{"formula": "Ta2AlC", "sg": "P-3m1", "xc": "r2SCAN meta-GGA", "net magnetic moment μ [μ_B/atom]": 0.0}
{"formula": "Au2HgI4", "sg": "C222, #21", "xc": "r2SCAN+rVV10", "net magnetic moment μ [μ_B/atom]": 0.0}
{"formula": "NbBi2KO6", "sg": "P-3, #147", "xc": "HSE06 hybrid DFT", "net magnetic moment μ [μ_B/atom]": 0.0}
{"formula": "Sr3Ge2N2", "sg": "P21/m, #11", "xc": "r2SCAN meta-GGA", "net magnetic moment μ [μ_B/atom]": 0.0}
{"formula": "Rb6OSe2", "sg": "P-3, #147", "xc": "HSE06+D3", "net magnetic moment μ [μ_B/atom]": 0.0}
{"formula": "Lu2O2(SO4) (lutetium oxysulphate)", "sg": "I-42m, #121", "xc": "r2SCAN+rVV10", "net magnetic moment μ [μ_B/atom]": 0.0}
{"formula": "InCeNSe2", "sg": "P4/nmm, #129", "xc": "r2SCAN meta-GGA", "net magnetic moment μ [μ_B/atom]": 0.0}
{"formula": "Sc4AgC2I", "sg": "P-6m2", "xc": "DFT (PBEsol)", "net magnetic moment μ [μ_B/atom]": 0.0}